With phonons alone in PBEsol, at 300 K, we obtain for WRh3 [P6_3/mmc] a mean free path of electrons at 300 K of 7.1 nm.
Calculations on inverse perovskite La3InN with phonons alone in PBEsol, at 300 K yield a mean free path of electrons at 300 K of 6.3 nm.
Calculations on D019 WIr3 [P63/mmc] with phonons alone in PBEsol, at 300 K yield a mean free path of electrons at 300 K of 7.4 nm.